DFT results

| crystal | symmetry | case | functional | remark | result |
|---|---|---|---|---|---|
| Ag2HgSiSe3S | Cm | - | DD-RSH-CAM with spin-orbit coupling | - | calculated excess of the least direct gap over the band gap by DD-RSH-CAM 0.13 eV |
| orthorhombic Sr₂AgO₃ | Immm, No. 71 | - | DFT-r2SCAN | - | energy of formation -2.11 eV per atom |
| (0001) rhombohedral GaSiTe surface | R3̄m, No. 166 | - | the study of adsorption in HSE06 (starting from r²SCAN+rVV10's structures) | - | adsorption energy of H by HSE06 1.94 eV |
| rhombohedral NaInO₂ (sodium indate) | R3̄m, No. 166 | (101̄4) slab | DFT-r2SCAN | - | surface energy 0.79 J/m² |
| orthorhombic Al₂SeO₆ | Pnnm, No. 58 | - | G0W0 with spin-orbit coupling | - | calculated band gap 5.95 eV |
| hexagonal Fe₂Ge₃O₈ | P6₃mc, No. 186 | - | DFT-HSE06 | - | calculated least direct gap 1.94 eV; density 5.52 g/cm³; energy above competing phases 52 meV/atom |
| Ag2CdSiO4 | Pc | - | DFT-r2SCAN | - | density 6.18 g/cm³; energy above competing phases 46 meV/atom; cohesive energy 4.34 eV/atom |
| Ba16BiAl31O64 | P1 | - | DFT-r2SCAN | - | volume 15.0 Å³ per atom |
| trigonal FeTi₅Nb₁₈O₃₆ | P3, No. 143 | - | r²SCAN+U | - | volume 13.1 Å³ per atom |
| (001) orthorhombic GdCdIn₂ surface | Cmcm, No. 63 | - | DFT-r2SCAN | - | surface energy 0.83 J/m² |
| orthorhombic InSbO₄ (indium antimonate) | Cmmm, No. 65 | (010) slab | HSE06, as a correction to r²SCAN+rVV10 | - | ionisation energy by HSE06 8.84 eV; electron affinity by HSE06 at the most stable face 6.06 eV |
| α-bismuth tantalate | - | - | DFT-r2SCAN | - | depth of the self-trapped hole's level 1.54 eV; hole self-trapping energy 0.423 eV |
| monoclinic LaBi₃Te₆ | C2/m, No. 12 | - | DFT-r2SCAN | - | volume 37.9 Å³ per atom |
| monoclinic SnGe₄O₉ | C2, No. 5 | - | G0W0 with the Bethe-Salpeter equation (from r²SCAN) | estimated for the indirect exciton, with the direct one at 5.02 eV | calculated optical gap by G0W0 and the Bethe-Salpeter equation 4.91 eV |
| (100) monoclinic Ag₂CdGeTe₂S₂ surface | C2, No. 5 | - | the study of adsorption in HSE06+D4 (starting from r²SCAN+rVV10's structures) | - | adsorption energy of CO by HSE06+D4 -0.23 eV |
| rhombohedral Sb₂S₃ (antimony trisulfide) | R3̄m, No. 166 | - | r²SCAN+D4 | - | shear modulus 21 GPa; Young's modulus 52 GPa |